Computed values

| Compound | Symmetry | System | Method | Remark | Result |
|---|---|---|---|---|---|
| process e⁻ + Ru(CO)₃(PH₃) → Ru(CO)₃⁻ + PH₃ (DEA, gas phase) | - | - | r2SCAN-D4//ωB97X-D3(BJ) | not checked against measurements | thermochemical threshold energy at 0 K -0.40 eV |
| the reaction CH3C(C)CH2* → CH3C(C)CH* + H* on Ru(10-11) | - | - | r2SCAN+rVV10//rev-vdW-DF2 | the same calculation in rev-vdW-DF2 missed its lab check | activation barrier from the adsorbed reactant 0.31 eV |
| 2H-MoS₂ | P6₃/mmc, #194 | Ga-on-Mo substitution | DD-RSH-CAM | a lower state may be missing; this method missed its lab check | transition level above valence band (-1/-2) 0.91 eV; transition level below conduction band (-1/-2) 0.55 eV |
| O vacancy occupied by two H in amorphous In-Ga-Zn oxide with In:Ga:Zn = 1:1:4 | - | site average | DD-PBE0 + transition-state theory with r2SCAN prefactors | a learned potential made the glass; not checked against measurements; a larger cell would probably lower r2SCAN's barrier at some sites | log10 of the lowest-barrier hop's rate per second (charge 0, from two H on metals to H2, at 100 °C) -8.6; log10 of the lowest-barrier hop's rate per second (charge 0, from two H on metals to H2, at 250 °C) -2.3; log10 of the lowest-barrier hop's rate per second (charge 0, from two H on metals to H2, at 400 °C) 1.2 |
| gas-phase dissociation Zn(nBu) → Zn + nBu | - | - | r2SCAN-D4//ωB97X-D3(BJ) | not checked against measurements | bond dissociation energy at 0 K 0.51 eV |
| F-covered Re(0001) (3.8 F atoms per nm² on the terrace) | - | etch step *ReF2 + *F → ReF3(g) (the Re is an adatom, and takes F from the terrace), lateral cell area of 1.05 nm² | r2SCAN+rVV10 | not checked against measurements; a structure isn't fully relaxed | reaction energy (to the adsorbed products, before desorption) 0.14 eV |
| clean (110) facet of W | - | reaction MoCl5 → MoCl4* + Cl* at a full inhibitor layer of p-toluidine (bound by toluidine → C7H8N* + ½ H2; 2.0 per nm²), lateral cell area: 1.48 nm² | rev-vdW-DF2//r2SCAN+rVV10 | not checked against measurements; the inhibitors move aside, over an unknown barrier | transition-state energy (relative to the separated reactants) 0.32 eV; shift of the transition-state energy by the inhibitor (inhibited less uninhibited surface, each at its best site) 6.46 eV; reaction energy (from the separated reactants to the adsorbed products) -1.03 eV |
| amorphous indium gallium zinc oxide with an atomic ratio of In:Ga:Zn = 5:1:6 | - | O atom (bonded to 3 In and 1 Zn; 3.74 Å from the defect) at an O vacancy holding one H (charge +1; as H on metal; the missing O was bonded to 3 In; nearest metals In at 2.1 Å, In at 2.3 Å, In at 2.6 Å, In at 2.9 Å and In at 3.3 Å) | r2SCAN | not checked against measurements; a learned potential made the glass; without the cell's charged background, about 0.2 eV higher per unit of positive charge; with the core hole its sign may differ | initial-state O 1s binding-energy shift (relative to its element's mean in the defect-free film) 0.78 eV; initial-state O 1s binding-energy shift (relative to the same atom without the defect) 0.04 eV |
| gaseous IrFCl3 | - | name: trichlorofluoroiridium | ωB97M-V//ωB97X-D3(BJ) | not checked against measurements | adiabatic ionization energy 10.03 eV; vertical electron affinity 4.49 eV; adiabatic electron affinity 4.70 eV; anion vertical detachment energy 4.86 eV |
| amorphous indium gallium zinc oxide with an atomic ratio of In:Ga:Zn = 2:1:2 | - | In atom (bonded to 5 O; 3.70 Å from the defect) at interstitial H (charge +1; as a hydroxyl; nearest metals Ga at 2.3 Å, Ga at 2.5 Å, Zn at 2.7 Å, Ga at 3.3 Å and In at 3.3 Å) | LAK on r2SCAN geometries | such values missed their lab check, which had only other elements; a learned potential made the glass; includes a lasting rearrangement of the glass | quadrupole coupling C_Q of ¹¹⁵In -182 MHz |
| gas-phase reaction Al(Me-amd)(C2H5)2 → Al(Me-amd)(C2H5) + C2H5 | - | Me-amd: N,N'-dimethylacetamidinate | r2SCAN-D4//PBE0-D3(BJ) | not checked against measurements | reaction enthalpy at 298 K 301.2 kJ/mol |
| aqueous conversion of [Ca(NH2OH)(H2O)7]²⁺ (square antiprismatic, singlet, ligand bound by 1 O on N, protonated at amine N) to [Ca(NH2OH)(H2O)7]²⁺ (square antiprismatic, singlet, ligand bound by 1 amine N, protonated at O on N) | - | ligand, in any protonation state: hydroxylamine | ωB97M-V/SMD//B3LYP-D4 with 12 explicit outer waters and a learned potential's vibrations | not checked against measurements; unsure by about 10 kJ/mol | standard Gibbs energy change at 25 °C 27.0 kJ/mol |
| initially clean TiN(100) after adsorption of 2.8 O atoms per nm² | - | reaction O(g) → O(surface), lateral cell area of 0.71 nm² | rev-vdW-DF2//r2SCAN+rVV10 | not checked against measurements; a rebuilt layer, which a real surface needn't reach | mean reaction energy (from zero up to this coverage) -5.97 eV |
| α-cristobalite SiO2(101) with 4.9 Si-CH3 per nm² | - | etch step (*O)3Si(CH3) + H2O(g) → (*O)3Si(OH) + CH4(g) (H2O replacing CH3), periodic slab with a lateral area of 1.63 nm² | r2SCAN+rVV10 | this method missed its lab check on barriers | activation barrier (from the adsorbed state) 2.30 eV; transition-state energy (relative to the separated reactants) 1.90 eV; reverse barrier (from the adsorbed products) 3.20 eV; overall barrier (largest rise from any state to a later one, desorption included) 2.30 eV |
| SiCH₃* on Si-terminated Mo₃Si(110) | - | - | r2SCAN+rVV10//rev-vdW-DF2 | the same calculation in rev-vdW-DF2 missed its lab check | formation energy (against CH4(g), SiH4(g) and H2(g)) -0.53 eV |
| AlN | P63mc | recoiling N atom, wurtzite structure, bonded to 4 Al, 192-atom cell at 0 K, kicked along [-0.79 -0.21 1 -0.34], 40° from pointing at a bonded neighbour, on a line that passes 1.2 Å from the Al atom 1.5 Å ahead, one trajectory after a recoil of 29.7 eV | r2SCAN molecular dynamics | - | number of vacant Al sites left 0.00; number of vacant N sites left 1; number of atoms left out of place (interstitial, shifted or on another element's site) 2; number of atoms that took a like atom's site 1; final distance of the struck atom from its site 2.8 Å |